Within r²SCAN, SrCo2CuO4 (P4/mmm) (remark: doubtful) is found to have a VRH shear modulus G of 43.54 GPa, a modulus of elasticity (Hill average) of 112.8 GPa, a c11 of 316.0 GPa, a c12 of 110.0 GPa, a c13 of 29.82 GPa and a c33 of 77.09 GPa.
Within r²SCAN, MnFe2ZnN (P4/mmm) is found to have a lowest q = 0 optical phonon frequency ν_opt (minus sign if imaginary) of 146.5 cm⁻¹.
Within HSE06, InGaNSb (Pmn21) is found to have a density of states N(E) averaged over approximately EF ± 0.2 eV of 0.104 states/eV per atom.
Within optB86b-vdW, ordered BiSbSTe0.5Se1.5 (Cm) (remark: doubtful: it includes the strain energy of another functional's geometry) is found to have an enthalpy of formation of -0.34 eV/atom.
HfFeGa5 (P4/mmm) (-3.6% uniaxial strain parallel to [100]) was studied in r²SCAN, where its unit cell dimension c equals 6.724 angstrom, its theoretical density equals 8.973 g cm⁻³, its mean NN distance equals 2.511 angstrom, its shortest center-to-vertex distance in the Ga coordination polyhedron equals 2.361 angstrom, its longest Ga–neighbour distance in the first coordination sphere equals 2.911 angstrom and its average strain perpendicular to the loading direction equals 0.878 %.
Within WC, SrAg2S2 (P-3m1) is found to have an enthalpy of formation of -0.92 eV/atom.
HfTaB4 (Pmmm) was studied in WC, where its V/N equals 9.4 Å3/atom.
RbBrF2 (P63/mmc) was studied in PBEsol, where its V/N equals 26.9 Å3/atom.
ordered Zr0.75Hf0.25Al2 (P3m1) was studied in r²SCAN, where its enthalpy of formation equals -0.59 eV/atom.
Within vdW-DF-cx, ordered Cd0.4Hg0.4Zn0.2S (I-4m2) (under biaxial strain of -1.5% in the (001) plane) is found to have a theoretical energy gap of 0.58 eV.
ordered Ga0.25Al0.75Sb (Pmm2) was studied in r²SCAN, where its theoretical energy gap equals 1.07 eV.
Within MACE-MPA-0 (machine-learned potential), ordered CsK0.25Rb0.75Te (P-43m) is found to have a bulk modulus of 12 GPa.